Calculated properties

(001) CaNiIn2 surface in Cmcm, 7.5 Å thin film; MACE-MPA-0 (machine-learned potential); surface energy per unit area 0.91 J/m^2